Computed values

* BeCd3Zn2Te6 (P1), neutral lithium at an interstitial site, 24-atom cell, from the pure elements: GGA-PBEsol (remark: doubtful) formation energy 0.33 eV
* Pd2GeO6 (C2/m), isolated sheet, 2 layers: HSEsol calculated smallest direct gap 3.278 eV
* Li2Ta5NbO16 (Pc): r²SCAN (remark: doubtful) hole mass (harmonic mean over directions) 2.267 m_e
* Ni3Sn7 (Im-3m), neutral vacant tin site (7-fold site), 40-atom cell: r²SCAN mean outward shift of the defect site's first shell of neighbours -0.218 Å, largest shift of a host atom 0.660 Å
* W2IrRh, (110) thin film, about 8 Å thick: r²SCAN density of states within about 0.2 eV of the Fermi level 0.944 states/eV per atom
* Mg2CdZn2S5 (I-4m2), antimony replacing sulfur (next to 2 Cd and 2 Mg), 1 in 25: HISS calculated widest gap near the Fermi level 1.470 eV, calculated gap between filled and empty levels 1.460 eV, net spin moment of the cell 1 μB, largest spin moment on one atom 0.329 μB
* (101)-oriented Ti2Ni surface (I4/mmm), 14.2 Å film: GGA-PBEsol density of states within about 0.2 eV of the Fermi level 0.972 states/eV per atom
* (10-11)-oriented Sc3Zr2N4 surface (R-3m), 8.3 Å film: SevenNet-l3i5 (machine-learned potential) surface energy 1.79 J/m2
* 4H(a)-tantalum diselenide, vanadium replacing tantalum (site 1 of 3), 1 in 12: GGA-PBEsol (remark: doubtful: it includes the strain energy of another functional's geometry) substitution energy 0.45 eV
* TaSn3S7Se (P3m1): vdW-DF3-opt2 density of states within about 0.4 eV of the Fermi level 0.209 states/eV per atom
* LaPtGe3 (I4mm): r²SCAN density of states within about 0.4 eV of the Fermi level 0.267 states/eV per atom
* LaRuSn (C2/m), neutral ruthenium interstitial, 36-atom cell: r²SCAN density of states within about 0.4 eV of the Fermi level 0.541 states/eV per atom
* AgIn3P2Te2 (P-4m2), Ge substituting for In (next to 2 P and 2 Te), 1 in 12: SOGGA (remark: doubtful: it includes the strain energy of another functional's geometry) substitution energy 1.02 eV
* Co6Cu2AgAl6 (Fmmm): MACE-MPA-0 (machine-learned potential) (remark: doubtful: it relaxed to a cell whose proportions differ from the given one's by over 8%) volume 12.5 Å³/atom
* niobium metal (Nb) (Fd-3m), (111) surface plane, 15.4 Å film: HSEsol work function 4.22 eV; vs experiment: Nb (bcc, Im-3m): work function = 3.88 eV (single crystal, (111) face, thermionic emission)
* CdHgZn2Te4 (P-4m2), antimony replacing mercury, 1 in 4: SCAN+rVV10 calculated widest gap near the Fermi level 0.513 eV, calculated gap between filled and empty levels 0.000 eV
* (001)-oriented Ni8InSn2 surface (Immm), 16.4 Å film: PET-OMat-S (machine-learned potential) surface energy 1.75 J/m2
* calcium orthovanadate (Ca3V2O8) (R-3m): r²SCAN mean electron effective mass 2.25 m_e
* CaPd3Si2 (Imm2), tantalum replacing calcium (site 2 of 2), 1 in 6: r²SCAN density of states within about 0.4 eV of the Fermi level 0.420 states/eV per atom
* Al2In13Ga9Se24 (P31m), close pair: HSE12 (remark: doubtful: it includes the strain energy of another functional's geometry) interaction energy of the pair (negative for attraction) 0.163 eV
* (010)-oriented Zr2CoSi2 surface (C2/m), 3.8 Å film: GGA-PBEsol density of states within about 0.2 eV of the Fermi level 1.091 states/eV per atom
* (100)-oriented Hf2TiGa2 surface (P4/mbm), 3.5 Å film: GGA-PBEsol density of states within about 0.2 eV of the Fermi level 1.329 states/eV per atom, spin polarisation near the Fermi level 1.54 %, largest spin moment on one atom 0.645 μB
* Ca4Ag2AuBi (R-3m): r2SCAN+D3(BJ) (remark: doubtful: it includes the strain energy of another functional's geometry) energy of mixing from Ca4Ag3Bi and Ca4Au3Bi in the R-3m structure -3.129 meV/atom
* K2NiF4-type barium orthostannate, zirconium replacing tin, 1 in 5: r²SCAN lattice constant a 4.161 Å, lattice constant c 13.36 Å, mean distance from the doped site to its 6 nearest neighbours 2.097 Å, change in volume per atom 0.512 %